## SiH3SiHSiH3 on Si-terminated tetragonal WSi2(112) at an initial Si adatom coverage of 9.6 × 10¹⁴ cm⁻², periodic surface cell of 1.24 square nanometres
rev-vdW-DF2 results
remark: this method missed its lab check on clean surfaces; the surface itself rearranges
formation energy (against SiH4(g) and H2(g)): -1.11 eV
change in adsorption energy from the clean surface (positive if weaker): 0.03 eV

## PH on the Al/Cu-terminated (101) facet of the θ phase of CuAl2
RPBE//rev-vdW-DF2 results
remark: the same calculation in rev-vdW-DF2 missed its lab check
formation energy (against PH3(g) and H2(g)): -0.39 eV

## iridium adatom on Si-terminated IrSi(011) (lattice axes b < a < c) bearing 16.5 preadsorbed Si atoms per square nanometre, periodic surface cell of 1.57 square nanometres
rev-vdW-DF2 results
remark: this method missed its lab check on clean surfaces; the surface itself rearranges
formation energy (against Ir(s)): -1.18 eV
change in adsorption energy from the clean surface (positive if weaker): -2.38 eV

## Al vacancy near the interface of pseudomorphic Al0.25Ga0.75N on GaN(0001), 6.1 Å into the Al0.25Ga0.75N from interface 2, the N face, (000-1), of GaN against Al0.25Ga0.75N, at a site bonded to 4 N, Fermi level at the VBM of GaN, against fcc Al
r2SCAN results
remark: one site in one model; not checked against measurements
formation energy (charge 0): 9.37 eV
formation energy (charge -1): 10.27 eV
formation energy (charge -2): 11.57 eV

## interstitial O near the interface of SiO2 on Si(001) subjected to 1.5% biaxial tensile strain, 8.3 Å into the Si from interface 1, bonded to 2 Si at charge 0, Fermi level at the VBM of Si, against O2 molecules
HISS results
remark: one site in one model; not checked against measurements
formation energy (charge 0): -3.12 eV

## Hf(MeCp)2(NH3) adsorbed on Hf/N-terminated HfN(100)
optB88-vdW//rev-vdW-DF2 results
remark: the same calculation in rev-vdW-DF2 missed its lab check; some starts fell apart, so it may be short-lived
formation energy (against Hf(s), CH4(g), NH3(g) and H2(g)): 9.74 eV

## Al(CH3)2 adsorbed on the CH3-precovered (8.6 nm⁻²), Al/Sc-terminated Al3Sc(111) surface, periodic surface cell of 1.16 square nanometres
rev-vdW-DF2 results
remark: this method missed its lab check on clean surfaces
formation energy (against Al(s), CH4(g) and H2(g)): 1.53 eV
change in adsorption energy from the clean surface (positive if weaker): 1.24 eV

## interstitial O near the interface of amorphous HfO2 on amorphous In2O3, 1.0 Å into the amorphous In2O3 from interface 1, bonded to 1 Hf + 2 In at charge +2, bonded to 2 Hf + 2 In at charge -2, Fermi level at the VBM of amorphous In2O3, against O2 molecules
HISS results
remark: one site in one model; the defect moves or rebonds away from this site; not checked against measurements
formation energy (charge +2): -2.75 eV

## adsorbed SiH2Cl on the Si-terminated tetragonal-phase MoSi2(112) slab with a preadsorbed C6H6 coverage of 1.8 nm⁻², periodic surface cell of 1.65 square nanometres
RPBE//rev-vdW-DF2 results
remark: the same calculation in rev-vdW-DF2 missed its lab check on clean surfaces
formation energy (against SiH4(g), HCl(g) and H2(g)): -0.85 eV

## CH3CH2O adsorbed on Mo(110) precovered with 1.7 C6H6 per nm², 1.75 nm² cell
rev-vdW-DF2 results
remark: this method missed its lab check on clean surfaces
formation energy (against CH4(g), H2O(g) and H2(g)): -0.04 eV

## Si on Hf's site near the interface of monoclinic HfO2(001) on amorphous SiO2, 3.9 Å into the monoclinic HfO2 from interface 1, at a site bonded to 7 O, Fermi level at the VBM of monoclinic HfO2, against Si and hcp Hf
HISS results
remark: one site in one model; a hybrid's energy for a metal is a doubtful reference; not checked against measurements
formation energy (charge 0): 4.33 eV
formation energy (charge -1): 9.98 eV
formation energy (charge -2): 15.69 eV

## Pt(CO)2_ads on platinum (111)
optB88-vdW//rev-vdW-DF2 results
remark: the same calculation in rev-vdW-DF2 missed its lab check
formation energy (against Pt(s), CH4(g), H2O(g) and H2(g)): 2.59 eV

## substitutional Hf on an Ga site near the amorphous HfO2/amorphous InGa3Zn2O8 interface, 6.2 Å into the amorphous InGa3Zn2O8 from interface 1, at a site bonded to 5 O, Fermi level at the VBM of amorphous InGa3Zn2O8, against hcp Hf and α-Ga
HSE06 results
remark: one site in one model; a hybrid's energy for a metal is a doubtful reference; not checked against measurements
formation energy (charge +1): -7.11 eV

## N on O's site near the interface of amorphous HfO2 on amorphous InGaZn4O7, 6.5 Å into the amorphous InGaZn4O7 from interface 2, at a site bonded to 1 Ga + 1 In + 2 Zn, Fermi level at the VBM of amorphous InGaZn4O7, against N2 molecules and O2 molecules
r2SCAN results
remark: one site in one model; not checked against measurements
formation energy (charge 0): 4.63 eV
formation energy (charge -1): 5.34 eV

## SiH3SiH2SiH2 coadsorbed with a pre-existing acetylacetonate adlayer (1.9 acac per nm²) on a Ni/Si-terminated NiSi(111) slab, 1.54 nm² cell, acac: acetylacetonate
r2SCAN+rVV10//rev-vdW-DF2 results
remark: the same calculation in rev-vdW-DF2 missed its lab check on clean surfaces
formation energy (against SiH4(g) and H2(g)): -1.05 eV

## CH3C(C)CH2 adsorbed on RuAl(110) exposing both Al and Ru atoms
optB88-vdW//rev-vdW-DF2 results
remark: the same calculation in rev-vdW-DF2 missed its lab check
formation energy (against CH4(g) and H2(g)): 3.13 eV

## atomic H on the (110) facet of RuSi in the CsCl structure, Ru/Si-terminated, precovered with 6.2 N per square nanometre, periodic surface cell of 0.97 square nanometres
RPBE//rev-vdW-DF2 results
remark: the same calculation in rev-vdW-DF2 missed its lab check on clean surfaces; the surface itself rearranges
formation energy (against H2(g)): -0.01 eV
change in adsorption energy from the clean surface (positive if weaker): 0.08 eV

## atomic Mo adsorbed on Si-terminated Mo3Si(110) precovered with 17.7 Si per nm², 1.35 nm² cell
r2SCAN+rVV10//rev-vdW-DF2 results
remark: the same calculation in rev-vdW-DF2 missed its lab check on clean surfaces; the surface itself rearranges; an adsorbed state may be short-lived; the search may have missed a lower arrangement of the layer
formation energy (against Mo(s)): 0.47 eV
change in adsorption energy from the clean surface (positive if weaker): -0.79 eV

## N vacancy near the interface of SiO2 on Si3N4 (model 2), in a-Si3N4 6.3 Å from interface 2, at a site bound to 3 Si, Fermi energy at the a-Si3N4 valence-band edge, against the isolated N2 molecule
r2SCAN results
remark: one site in one model; the defect moves or rebonds away from this site; not converged with the cell's size; not checked against measurements
formation energy (charge -2): 8.41 eV
formation energy (charge -3): 11.83 eV

## CH2OH adsorbed on Rh(211) precovered with 5.6 Cl per nm², 1.07 nm² cell
optB88-vdW//rev-vdW-DF2 results
remark: the same calculation in rev-vdW-DF2 missed its lab check on clean surfaces
formation energy (against CH4(g), H2O(g) and H2(g)): 0.95 eV
change in adsorption energy from the clean surface (positive if weaker): 0.41 eV

## atomic O adsorbed on Co/Si-terminated CoSi(100) precovered with 3.4 CO per nm², 1.17 nm² cell
r2SCAN+rVV10//rev-vdW-DF2 results
remark: the same calculation in rev-vdW-DF2 missed its lab check on clean surfaces; the energy of spin polarization is rev-vdW-DF2's; the slab's lower magnetic state isn't used
formation energy (against H2O(g) and H2(g)): -0.50 eV
change in adsorption energy from the clean surface (positive if weaker): -0.04 eV

## substitutional Si on an Ga site near the amorphous Al2O3/amorphous InGaZnO4 interface, 0.3 Å into the amorphous InGaZnO4 from interface 2, at a site bonded to 5 O, Fermi level at the VBM of amorphous InGaZnO4, against Si and α-Ga
r2SCAN results
remark: one site in one model; not converged with the cell's size; an unsure charge correction; not checked against measurements
formation energy (charge +3): -4.23 eV

## single O vacancy near where HfO2 meets the Ga-terminated (001) face of GaAs, 5.7 Å into the amorphous HfO2 from interface 2, the lower cation-terminated (001) face of GaAs against HfO2, at a site bonded to 3 Hf, Fermi level at the VBM of GaAs, against O2 molecules
HSE06 results
remark: one site in one model; not converged with the cell's size; not checked against measurements
formation energy (charge +1): 3.74 eV

## H interstitial close to the Ge(111)/GeO2 interface, 2.2 Å into the amorphous GeO2 from interface 1, bonded to 1 O at charge +1, bonded to 1 O at charge -1, Fermi level at the VBM of Ge, against H2 molecules
HSE06 results
remark: one site in one model; not checked against measurements
formation energy (charge +1): -0.25 eV

## nitrogen adatom on Si-terminated CoSi2(111) bearing 9.9 preadsorbed nitrogen atoms per square nanometre, periodic surface cell of 1.12 square nanometres
optB88-vdW//rev-vdW-DF2 results
remark: the same calculation in rev-vdW-DF2 missed its lab check on clean surfaces; the surface itself rearranges; the layer rearranges into a higher form than its reference, and a lower one may exist; may include a further rebuilding of the surface
formation energy (against NH3(g) and H2(g)): 0.12 eV
change in adsorption energy from the clean surface (positive if weaker): -1.03 eV

## interstitial C near the interface of Al2O3 on 4H-SiC(0001), 1.7 Å into the amorphous Al2O3 from interface 2, the C face, (000-1), of 4H-SiC against Al2O3, bonded to 1 Al + 2 O at charge 0, bonded to 2 Al + 1 O at charge -4, Fermi level at the VBM of 4H-SiC, against graphite
r2SCAN results
remark: one site in one model; includes a wider rearrangement of the stack; involves a charge that breaks a bond of the interface's own; the defect moves or rebonds away from this site; not converged with the cell's size; not checked against measurements
formation energy (charge -2): 3.72 eV
formation energy (charge -3): 6.10 eV
formation energy (charge -4): 8.31 eV

## HCO adsorbed on Ir(100)
RPBE//rev-vdW-DF2 results
remark: the same calculation in rev-vdW-DF2 missed its lab check
formation energy (against CH4(g), H2O(g) and H2(g)): 1.52 eV

## an O vacancy holding one H in amorphous In-W oxide (In:W = 14:1), mean over sites, Fermi level at the conduction band minimum, against ½O2 and ½H2
DD-PBE0 results
remark: a learned potential made the glass; not checked against measurements; single trapped electrons weren't searched, and may be lower in hybrids; some of its traps are shallow in r2SCAN, and may ionise in a larger cell; at some sites another trap is over 1 eV lower
formation energy (charge -1): 4.72 eV

## V_O filled by one H in amorphous In-Mg-O, In:Mg = 5:1, average over sites, Fermi energy at the conduction band bottom, with respect to ½O2 and ½H2
DD-PBE0 results
remark: a learned potential made the glass; not checked against measurements; only 6 of 12 sites gave a value; some of its traps are shallow in r2SCAN, and may ionise in a larger cell
formation energy (charge -1): 4.48 eV

## missing oxygen atom in amorphous In-Zn oxide with an In-to-Zn atomic ratio of 5:1, averaged over 8 sites with 4 In neighbours around the O site, EF at the CBM, relative to ½O2
HSE06 results
remark: a learned potential made the glass; not checked against measurements
formation energy (charge +2): 1.55 eV

## an O vacancy near the interface of Al2O3 on As-terminated GaAs(001), 4.0 Å into the amorphous Al2O3 from interface 1, the upper As-terminated (001) face of GaAs against Al2O3, at a site bonded to 3 Al, Fermi level at the VBM of GaAs, against O2 molecules
HSE06 results
remark: one site in one model; not converged with the cell's size; a lower structure may be missing; not checked against measurements
formation energy (charge +2): 4.69 eV

## SiHI2 at Ni-terminated Ni2Si(100) (δ phase, b < a < c axis convention) precovered by 5.7 I per nm², periodic surface cell of 1.05 square nanometres
r2SCAN+rVV10//rev-vdW-DF2 results
remark: the same calculation in rev-vdW-DF2 missed its lab check on clean surfaces
formation energy (against HI(g), SiH4(g) and H2(g)): -2.62 eV